Calculated properties

Ru(0001) slab with an ordered (2×2) overlayer of O adatoms in threefold hcp positions (¼ monolayer), C atom (bonded to 2 H, N and C; one of 2 alike) of intact adsorbed SiH3(NEt2), coverage 0.99 per nm²; r2SCAN ΔSCF on r2SCAN+rVV10 geometries (remark: its lab check passed, but had no case like this; at best metastable, as a reacted form is lower; the hole is probably overscreened in this small cell); C 1s core-level binding energy (CLBE, Fermi-level reference, aligned to one measured peak) 285.63 eV
bare Ta(110), C atom (bonded to O and 2 C, and to 2 Ta of the surface) of intact adsorbed acetylacetone (enol), coverage 0.81 per nm²; PBEsol ΔSCF on r2SCAN+rVV10 geometries (remark: its lab check passed, but had no case like this); C 1s core-level binding energy (CLBE, Fermi-level reference, aligned to one measured peak) 285.93 eV
surface-hydroxylated m-ZrO$_2$(-111) (4.5 OH_br/nm²), C atom (bonded to 2 H and 2 C; one of 2 alike) of intact adsorbed tricarbonyl(1,3-cyclohexadiene)ruthenium, coverage 0.75 per nm²; HSE06 ΔSCF on r2SCAN+rVV10 geometries (remark: its lab check passed, but had no case like this); C 1s binding energy (referenced to the vacuum level of the adsorbate-free surface, calibrated to one measured line) 290.18 eV
bare C54-TiSi2(001), C atom (bonded to 3 H and C; 3.2 Å above the adsorbate-free surface's top heavy atom; one of 5 alike) of intact adsorbed W(NtBu)2(NMe2)2, coverage 0.64 per nm²; r2SCAN ΔSCF on r2SCAN+rVV10 geometries (remark: its lab check passed, but had no case like this; the thin slab distorts; the surface is metastable, as it has a lower form; partly dissociated, with a bond stretched by over 18%; a bond of the surface opens); C 1s core-level binding energy (CLBE, Fermi-level reference, aligned to one measured peak) 284.44 eV
bare Cu2O(111), C atom (in C4H10AlO; bonded to 3 H and C, and to Cu of the surface) of reacted AlMe2(OiPr) (split into C4H10AlO (on Cu and O) and CH3 (on O)), coverage 0.81 per nm²; r2SCAN ΔSCF on r2SCAN+rVV10 geometries (remark: its lab check passed, but had no case like this; another termination may be more stable; the surface is metastable, as it has a lower form; includes a rearrangement of the slab; other products may be lower); C 1s binding energy (referenced to the vacuum level of the adsorbate-free surface, calibrated to one measured line) 290.33 eV
Cu(111) (clean surface), C atom (in CH3; bonded to 3 H, and to 3 Cu of the surface) of the adsorbed product of the step AlMe3 → AlMe2* + Me*, coverage 1.14 per nm²; PBEsol ΔSCF on r2SCAN+rVV10 geometries (remark: its lab check passed, but had no case like this; the product may have lower forms); C 1s core-level binding energy (CLBE, Fermi-level reference, aligned to one measured peak) 283.75 eV
Si(111), with one CH3 on each top Si atom, surface C atom (bonded to 3 H, and to F of the adsorbate; 3.1 Å above the adsorbate-free surface's top heavy atom) beside reacted XeF2 (split into Xe (with no bond to the surface), CH3F (with CH3 from the slab, with no bond to the surface) and F (on Si)), coverage 0.87 per nm²; HSE06 ΔSCF on r2SCAN+rVV10 geometries (remark: its lab check passed, but had no case like this; other products may be lower; less sure, as electrons probably drifted into a level that the hole pulls down); C 1s binding energy (referenced to the vacuum level of the adsorbate-free surface, calibrated to one measured line) 292.08 eV
amorphous Si$_3$N$_4$ surface bearing 4.3 F nm⁻² and 4.3 NH nm⁻², C atom (bonded to 3 H and Al; one of 2 alike) of intact adsorbed AlMe2Cl, coverage 0.86 per nm²; PBEsol ΔSCF on r2SCAN+rVV10 geometries (remark: its lab check passed, but had no case like this; one small patch, and a learned potential made the glass; the surface is metastable, as it has a lower form); C 1s binding energy (referenced to the vacuum level of the adsorbate-free surface, calibrated to one measured line) 287.80 eV
Rh(111) (clean surface), C atom (in C4H10NSi; bonded to 2 H, N and C; one of 2 alike) of reacted SiH3(NEt2) (split into C4H10NSi (on Rh) and 3 × H (on Rh)), coverage 1.01 per nm²; RPBE ΔSCF on r2SCAN+rVV10 geometries (remark: its lab check passed, but had no case like this; other products may be lower; the hole is probably overscreened in this small cell); C 1s core-level binding energy (CLBE, Fermi-level reference, aligned to one measured peak) 285.67 eV
hydroxyl-terminated wurtzite ZnO(0001) with bridging OH at a surface density of 5.6 nm⁻², C atom (in C8H21N2Sn; bonded to 3 C and Sn) of the adsorbed product of the step O-H* + Sn(tBu)(NMe2)3 → O-Sn(tBu)(NMe2)2* + HNMe2, coverage 0.92 per nm²; HSE06 ΔSCF on r2SCAN+rVV10 geometries (remark: its lab check passed, but had no case like this; the slab has an unscreened polarization field; the slab's own field lowers the top's lines by roughly 0.2 eV against the substrate's; the product may have lower forms); C 1s binding energy (referenced to the vacuum level of the adsorbate-free surface, calibrated to one measured line) 287.97 eV
bare anatase TiO2(101), C atom (bonded to 3 H and Si; one of 3 alike) of intact adsorbed SiMe3(OMe), coverage 0.86 per nm²; r2SCAN ΔSCF on r2SCAN+rVV10 geometries (remark: its lab check passed, but had no case like this); C 1s binding energy (referenced to the vacuum level of the adsorbate-free surface, calibrated to one measured line) 290.03 eV
bare Ge(100) in the p(2×2) buckled-dimer reconstruction, C atom (bonded to H, 2 C and Mg; C-C 1.37 to 1.45 Å, C-Mg 2.52 Å; one of 2 alike) of intact adsorbed MgCp2, coverage 0.78 per nm²; HSE06 ΔSCF on r2SCAN+rVV10 geometries (remark: its lab check passed, but had no case like this; partly dissociated, with a bond stretched by over 18%; less sure, as electrons probably drifted into a level that the hole pulls down); C 1s binding energy (referenced to the vacuum level of the adsorbate-free surface, calibrated to one measured line) 289.22 eV